When MgTa2Se2S2 [Pnnm, #58] is calculated with r2SCAN, the ΔHf is -1.2 eV atom⁻¹.
When InSc3O6 [Cm, #8] is calculated with MACE-MPA-0 (machine-learned potential), the ΔHf is -3.1 eV atom⁻¹.
When a 2D form of TaWMoSe6 [Cm, #8] (1 layer) is calculated with r2SCAN (remark: doubtful: it includes the strain energy of another functional's geometry), the ΔHf is -0.7 eV atom⁻¹.
We ran r2SCAN on RaIrPtSe2O4 [C2, #5] and found that its ΔHf is -0.9 eV atom⁻¹.
We ran rVV10 on AgAl5Se8 [P-42m] (remark: doubtful: it includes the strain energy of another functional's geometry) and found that its ΔHf is -0.8 eV atom⁻¹.
When CoNi4Cu3 [P3m1] is calculated with r2SCAN (remark: doubtful: it includes the strain energy of another functional's geometry), the ΔHf is 0.1 eV atom⁻¹.
We ran PBEsol on Ru3ZnSi2 [P4/mmm, #123] and found that its ΔHf is -0.5 eV atom⁻¹.
We ran PBEsol on Cu2SiSeTe2 [Cmc21, #36] and found that its ΔHf is -0.1 eV atom⁻¹.
We ran r2SCAN+SOC on Zr3MoZn2 [Cmmm] and found that its ΔHf is -0.2 eV atom⁻¹.
We ran PBEsol on Ca6VS8 [Fm-3m] and found that its ΔHf is -1.9 eV atom⁻¹.
We ran r2SCAN on LaAgMo2O8 [I-4] and found that its ΔHf is -2.4 eV atom⁻¹.
When Ni9Hf7Ti2 [Cm, #8] is calculated with MACE-MPA-0 (machine-learned potential), the ΔHf is -0.4 eV atom⁻¹.
When PtNi3 [I4/mmm, #139] is calculated with r2SCAN+rVV10 (remark: doubtful: it includes the strain energy of another functional's geometry), the ΔHf is -0.1 eV atom⁻¹.
When TaNbVWTe8 [Cm, #8] is calculated with rVV10, the ΔHf is -0.2 eV atom⁻¹.
When AgAlSnSe4 [Imma, #74] is calculated with PBEsol, the ΔHf is -0.5 eV atom⁻¹.
We ran MACE-MPA-0 (machine-learned potential) on Ti2Ta3NbMn6 [I4mm, #107] and found that its ΔHf is -0.3 eV atom⁻¹.
We ran PBEsol on WPtCu [P4/nmm] and found that its ΔHf is -0.2 eV atom⁻¹.
When Co3NiCu3 [Imm2, #44] is calculated with PET-OMat-S (machine-learned potential), the ΔHf is 0.0 eV atom⁻¹.
We ran r2SCAN on MgZn5Sc3As6 [R3, #146] and found that its ΔHf is -0.7 eV atom⁻¹.
When ScZrZn2 [Cmcm] is calculated with HSE06 (remark: doubtful: it includes the strain energy of another functional's geometry), the ΔHf is -0.3 eV atom⁻¹.
When CoAlGe [P4/nmm, #129] is calculated with r2SCAN, the ΔHf is -0.3 eV atom⁻¹.
When Cs2PoCl2Br4 [I4/mmm, #139] is calculated with r2SCAN, the ΔHf is -1.5 eV atom⁻¹.
We ran r2SCAN on Co6Ga5Ge [Cmmm] (remark: doubtful) and found that its ΔHf is -0.2 eV atom⁻¹.
When Y2Ge3 [Immm, #71] is calculated with HSE06 (remark: doubtful: it includes the strain energy of another functional's geometry), the ΔHf is -0.8 eV atom⁻¹.
We ran r2SCAN on La2Mn2Rh3B4 [Fmmm] and found that its ΔHf is -0.6 eV atom⁻¹.
When Sc2Rh4ZnAgB [I4mm, #107] is calculated with r2SCAN, the ΔHf is -0.7 eV atom⁻¹.
We ran r2SCAN on NbPd [C2/m] and found that its ΔHf is -0.2 eV atom⁻¹.
We ran r2SCAN on Y2Zn2Al [P4/mbm, #127] and found that its ΔHf is -0.4 eV atom⁻¹.
When InSbSe3 [Cmc21, #36] is calculated with SCAN (remark: doubtful: it includes the strain energy of another functional's geometry), the ΔHf is -0.4 eV atom⁻¹.
We ran r2SCAN+SOC on CaAu4Cd2 [I4/mmm] (remark: doubtful: it includes the strain energy of another functional's geometry) and found that its ΔHf is -0.5 eV atom⁻¹.
When Mn9Si2Ge [P-3m1] is calculated with HSE06 (remark: doubtful), the ΔHf is 0.0 eV atom⁻¹.
When BaSrSn2F12 [R-3m, #166] is calculated with HSE06, the ΔHf is -3.2 eV atom⁻¹.